Simulation summary

B11 ZrAg in P4/nmm, In_Ag, 1-in-16 replacement by r2SCAN (remark: doubtful) → substitution energy -0.1 eV
tetragonal LiRh2Si2 in P4/mbm, Ge_Si, 1-in-12 replacement by PBE → substitution energy 0.7 eV
MoWSe4 in P-6m2, Bi substituting for Se (next to 3 Mo), 1 in 16 by MACE-MPA-0+D3(BJ) (machine-learned potential) → substitution energy 1.7 eV
β-tungsten disilicide, Mn_W, 1-in-9 replacement by PBEsol → substitution energy 0.4 eV
cubic silicon diphosphide, C_P, 1-in-16 replacement by PBEsol → substitution energy 2.0 eV
Pb2Sn2S3Se in R3m, As substituting for S (next to 6 Sn), 1 in 12 by r2SCAN → substitution energy 1.1 eV
zinc-blende ZnS, Se_S, 1-in-16 replacement by PBEsol (remark: doubtful) → substitution energy 0.4 eV
tetragonal Ti3Pd5 in P4/mmm, Mg_Ti (next to 10 Pd and 4 Ti), 1-in-12 replacement by SevenNet-l3i5 (machine-learned potential) → substitution energy 0.1 eV
monoclinic Pt4Ni4Ge3Si5 in Pm, Fe_Ni (next to 4 Pt and 6 Si), 1-in-8 replacement by r2SCAN (remark: doubtful: it includes the strain energy of another functional's geometry) → substitution energy 0.4 eV
orthorhombic InGaP2 in Pmn21, Pb_Ga, -2.25% (001) epitaxial strain, dopant fraction 1/8 by PBE → substitution energy 2.2 eV
Ta5AuS in F-43m, Te substituting for S, 1 in 4 by PBE → substitution energy 3.0 eV
AlGaO3 in P-1, In substituting for Al, 1 in 6 by PET-OMat-S (machine-learned potential) → substitution energy 4.5 eV